First-principles data

## ZrSrTeO6 (P312, No. 149)
OFR2 results
mh* (harmonic average over directions): 6.027 m0

## In2AlAs2P (Cm)
vdW-DF-cx results
mh* (harmonic average over directions): 0.127 m0

## BSi2P (I-42d, No. 122)
HLE17 results
mh* (harmonic average over directions): 0.323 m0

## TlKSrO2 (C2/m, No. 12)
HLE16 results
mh* (harmonic average over directions): 3.438 m0

## RbCs3Te2 (P-4m2, No. 115)
PBEsol+D3(BJ) results
mh* (harmonic average over directions): 1.602 m0

## B3PAsSb (Cm, No. 8)
r2SCAN meta-GGA results
mh* (harmonic average over directions): 0.238 m0

## MoFr2OI5 (I4mm, No. 107)
r2SCAN meta-GGA results
remark: not the ground state
mh* (harmonic average over directions): 0.883 m0
maximum local spin moment: 0.463 μB

## MgGa2SnN4 (I-42m)
DFT (PBEsol) results
mh* (harmonic average over directions): 0.353 m0
arithmetic mean of the Voigt and Reuss shear moduli: 78.10 GPa
Hill Young's modulus EH: 200.9 GPa
stiffness matrix element C11: 208.9 GPa
stiffness matrix element C12: 127.7 GPa

## Tl2NaKO2 (Cm, No. 8)
r2SCAN+D3(BJ)-ATM results
mh* (harmonic average over directions): 1.450 m0

## As4Se3SCl4 (Cm, No. 8)
HSE06+D3(BJ) results
mh* (harmonic average over directions): 1.480 m0
highest Γ-point phonon frequency of the simulation cell: 358.8 cm^-1
AsSCl–AsSeCl mixing energy (P21/m endmembers as reference): -1.776 meV/atom

## KIn3Br4 (Cmmm)
r2SCAN meta-GGA results
remark: doubtful
mh* (harmonic average over directions): 0.297 m0

## AlScInN3 (C2/m, No. 12)
DFT (PBEsol) results
remark: doubtful
mh* (harmonic average over directions): 0.545 m0

## Sn3Rh2IrMn3Ti3 (Imm2, No. 44)
r2SCAN+rVV10 results
remark: doubtful: the gap is so narrow that the bands may be inverted
mh* (harmonic average over directions): 0.338 m0

## SnTi2HfC4 (P3m1, No. 156)
EV93 results
remark: doubtful
mh* (harmonic average over directions): 0.864 m0

## Bi4InTl3Ba4 (Cm, No. 8)
DFT (PBEsol) results
mh* (harmonic average over directions): 0.410 m0
arithmetic mean of the Voigt and Reuss shear moduli: 15.09 GPa
Hill Young's modulus EH: 38.59 GPa
νH: 0.279
polycrystalline longitudinal sound velocity: 2.548 km s⁻¹

## PbHgS2 (P3m1)
DFT (PBEsol) results
mh* (harmonic average over directions): 0.759 m0

## Al2Ga2In3As7 (R3m, No. 160)
MS-PBEl results
mh* (harmonic average over directions): 0.091 m0

## GeSi11 (P3m1, No. 156)
DFT (PBEsol) results
remark: doubtful: the gap is so narrow that the bands may be inverted
mh* (harmonic average over directions): 0.241 m0

## TiSiC2 (P6_3mc, No. 186)
DFT (PBEsol) results
mh* (harmonic average over directions): 0.735 m0
arithmetic mean of the Voigt and Reuss shear moduli: 76.10 GPa
Hill Young's modulus EH: 200.9 GPa
stiffness matrix element C11: 342.8 GPa
stiffness matrix element C12: 124.7 GPa

## Zn4GeSe5 (I4)
vdW-DF2 results
remark: doubtful
mh* (harmonic average over directions): 0.480 m0

## K5H4F (R-3m)
AM05 results
mh* (harmonic average over directions): 2.198 m0
arithmetic mean of the Voigt and Reuss shear moduli: 11.95 GPa
Hill Young's modulus EH: 28.89 GPa
stiffness matrix element C11: 32.22 GPa
stiffness matrix element C12: 8.34 GPa

## MgCd2HgTe4 (Pm)
GLLB-SC results
mh* (harmonic average over directions): 0.206 m0

## ZnCdCaTe2Se (C2, No. 5)
AK13 results
mh* (harmonic average over directions): 1.191 m0

## RbLiGa2S4 (I-4)
r2SCAN meta-GGA results
remark: doubtful
mh* (harmonic average over directions): 1.091 m0

## In4ZnP4Se (R3m, No. 160)
DFT (PBEsol) results
mh* (harmonic average over directions): 0.144 m0
arithmetic mean of the Voigt and Reuss shear moduli: 30.91 GPa
Hill Young's modulus EH: 80.11 GPa
stiffness matrix element C11: 114.2 GPa
stiffness matrix element C12: 45.07 GPa

## Zn2ScSbS6 (R3, No. 146)
AM05 results
mh* (harmonic average over directions): 0.825 m0

## AlInB2N4 (Pm, No. 6)
DFT-LDA results
mh* (harmonic average over directions): 0.713 m0

## Ag2BeGeS4 (I-42m, No. 121)
MS1 results
mh* (harmonic average over directions): 0.469 m0

## chalcopyrite zinc silicon nitride
DFT (PBEsol) results
mh* (harmonic average over directions): 1.179 m0
arithmetic mean of the Voigt and Reuss shear moduli: 120.3 GPa
Hill Young's modulus EH: 303.4 GPa
stiffness matrix element C11: 314.4 GPa
stiffness matrix element C12: 149.2 GPa

## Ag3NaCl3Br (P4/mmm, No. 123)
WC results
mh* (harmonic average over directions): 0.566 m0

## SrBaSbF (P4/nmm, No. 129)
DFT-LDA results
mh* (harmonic average over directions): 0.713 m0

## NaN3 (R-3m)
DFT (PBEsol) results
mh* (harmonic average over directions): 2.232 m0
stiffness matrix element C11: 34.92 GPa
stiffness matrix element C12: 12.72 GPa
stiffness matrix element C13: 20.43 GPa
stiffness matrix element C33: 95.08 GPa